Computed values

Au2In [#12] by r2SCAN-L => ΔH_f -0.12 eV/atom
SrAs4O6Br2 [#139] by rVV10 => ΔH_f -1.29 eV/atom
Ru3Ge4 [#166] by SevenNet-l3i5 (machine-learned potential) => ΔH_f -0.09 eV/atom
Cs3Rb2AuSbP [R3m] by hybrid DFT (HSE06) => ΔH_f -0.42 eV/atom
VAlF5 [#71] by DFT (r2SCAN) => ΔH_f -3.50 eV/atom
Ba2CdO3 [#139] by SevenNet-l3i5 (machine-learned potential) => ΔH_f -1.95 eV/atom
Al2P2SnO8 [#147] by r2SCAN+rVV10 => ΔH_f -2.00 eV/atom
Ti3NbSiC2 [Cmcm] by vdW-DF3-opt2 => ΔH_f -0.83 eV/atom
wurtzite-stannite Ag2HgSnSe4 by DFT-PBEsol => ΔH_f -0.20 eV/atom
ordered CuCl0.5I0.25Br0.25 [#82] by DFT-PBEsol => ΔH_f -0.35 eV/atom
In2AlP2As [#8] by DFT (r2SCAN) => ΔH_f -0.48 eV/atom
Cs2LiRuC6N6 [#225] by AM05 (remark: doubtful: it includes the strain energy of another functional's geometry) => ΔH_f -0.11 eV/atom
WMnFeZn [#216] by OFR2 => ΔH_f 0.09 eV/atom
HfPt3Se6Te2 [#156] by r2SCAN+rVV10 (remark: doubtful: it includes the strain energy of another functional's geometry) => ΔH_f -0.70 eV/atom
TiRuNi3Co3 [#38] by DFT (r2SCAN) (remark: doubtful) => ΔH_f -0.01 eV/atom
TaW5 [#12] by DFT (LDA) => ΔH_f -0.07 eV/atom
Ba2Mo2CO5 [#123] by DFT (LDA) (remark: doubtful: it includes the strain energy of another functional's geometry) => ΔH_f -2.31 eV/atom
Mg3Al2S5Se [R3] by DFT-PBEsol => ΔH_f -1.21 eV/atom
Cs2CuAuCl6 [#139] by MACE-MPA-0 (machine-learned potential) => ΔH_f -1.24 eV/atom
Rh7Ag [Fm-3m] by DFT-PBEsol => ΔH_f 0.16 eV/atom
Lu3ZrAs4 [Cmmm] by optB86b-vdW => ΔH_f -1.39 eV/atom
ScMn2Ga4 [I4/mmm] by r2SCAN+rVV10 => ΔH_f -0.41 eV/atom
Ag9Au [#47] by hybrid DFT (HSE06) => ΔH_f -0.01 eV/atom
Sr2ZrPt3Sb4 [#115] by DFT-PBEsol => ΔH_f -0.79 eV/atom